First-principles data

Calculations on trigonal intermetallic CuAuAg7 (space group P312) with r2SCAN yield a calculated band gap E_g of 0.00 eV.

With SOGGA, we obtain for the (11-20) surface of InBi (space group P63mc) (9.5 Å film) a valence band maximum below the vacuum level of 4.30 eV.

Calculations on Ir substituting for Rh in Sr2Rh2Ga3 (space group C2/m) (1 in 8) with HISS (remark: doubtful: the cells may differ in a second way, such as a distortion that only some of them made, so their differences needn't come from the stated change) yield an electronic density of states near the Fermi level (within about 0.4 eV) of 0.298 states/eV per atom.

Calculations on the (010) surface of Ca2AlGeAs (space group P21/m) (8.5 Å film) with r2SCAN yield a conduction band minimum below the vacuum level of 3.11 eV.

Calculations on the (001) facet of monoclinic TlZnCl3 (thallium zinc chloride) (space group C2/m) (19.4 Å slab) with HSE12 (remark: doubtful: the cell may not be fully relaxed) yield a conduction band minimum below the vacuum level of 2.46 eV.

Calculations on monoclinic MgV2P2O10 (space group C2/m) with HSEsol (remark: doubtful) yield a calculated largest spacing between adjacent energy levels near the Fermi level of 3.551 eV.

With MACE-MPA-0 (machine-learned potential), we obtain for Sc_{Au}^× (site 1 of 2) in orthorhombic ScAuO3 (scandium gold oxide) (space group Cmmm) (30-atom simulation cell, with respect to the elemental phases) a formation energy of -8.78 eV.

Calculations on Si_{Al} (site 2 of 5) in orthorhombic Ga3Al5P5Sb3 (space group Pmm2) (1 in every 10 substituted) with r²SCAN+rVV10 (remark: doubtful) yield a substitution energy E_sub of 1.66 eV.

Calculations on Mo4S5Se2Te (space group Pm) with HSE06+D3 yield an average volume per atom of 19.3 Å³ per atom.

Calculations on Co_{Cu} in tetragonal CsCu4S3 (cesium copper sulfide) (space group P4/mmm) (1 in every 16 substituted) with SOGGA (remark: doubtful: it includes the strain energy of another functional's geometry) yield a substitution energy E_sub of 0.35 eV.

Calculations on monoclinic Y2Cr2CSi2 (space group C2/m) with LDA yield an electronic density of states near the Fermi level (within about 0.4 eV) of 0.520 states/eV per atom.

With MACE-MPA-0 (machine-learned potential), we obtain for Cu2Ni2Zn4SiGe (space group P2/m) a v_t (polycrystal) of 2.539 km s⁻¹ and a Debye temperature from elastic constants of 349.6 K.

Calculations on hexagonal W4MoC5 (tungsten molybdenum carbide) (space group P-6m2) with r2SCAN yield an electronic density of states near the Fermi level (within about 0.4 eV) of 0.162 states/eV per atom.

With HISS, we obtain for the (010) surface of Y4N2S2Se (space group C2/m) (5.7 Å film) a calculated minimum vertical band gap of 2.077 eV.

Calculations on Va_{Mg}^× (site 5 of 5) in hexagonal intermetallic Mg15Sc (space group P-6m2) (48-site supercell, μ_Sc at the Sc-rich limit) with PBEsol yield a formation energy of 1.00 eV.

With OFR2, we obtain for the (10-10) facet of hexagonal intermetallic Mn5Rh (space group P-62m) (15.1 Å slab) (remark: doubtful: it includes the strain energy of another functional's geometry) a γ_surf of 3.33 J/m2.

With PET-OMat-S (machine-learned potential), we obtain for orthorhombic BaPbSr2Hf2S8 (space group Amm2) an average volume per atom of 26.6 Å³ per atom.

With optB88-vdW, we obtain for P_{Se}^× (site 3 of 3) in rhombohedral La8P3Se5 (space group R-3m) (32-atom simulation cell, with respect to the elemental phases) (remark: doubtful: it includes the strain energy of another functional's geometry) a formation energy of 0.96 eV.

Calculations on orthorhombic intermetallic LaCu2Au (space group Cmcm) with r²SCAN+SOC yield an average volume per atom of 20.2 Å³ per atom.

Calculations on monoclinic Zr2Ta4Mo2SiGe3 (space group C2) with PBEsol yield an average volume per atom of 16.6 Å³ per atom.

With vdW-DF2, we obtain for the (010) facet of orthorhombic intermetallic Ag7Zn2Ga2 (space group Imm2) (11.7 Å slab) a work function φ of 4.56 eV.

Calculations on monoclinic intermetallic FeIr2 (space group P2_1/m) with PBEsol+DMFT yield a largest long-lived d-shell local moment in the paramagnetic state of 1.112 Bohr magnetons and a largest unscreened (instantaneous) d-shell local moment of 2.130 Bohr magnetons.

Calculations on triclinic intermetallic TaIrRhCo (space group P-1) with HSE06 yield a calculated band gap E_g of 0.00 eV.

Calculations on monoclinic In12Ga3Si2N13 (space group C2) (well-separated dopants) with r2SCAN yield a closest separation of the Si atom pair of 5.192 Å.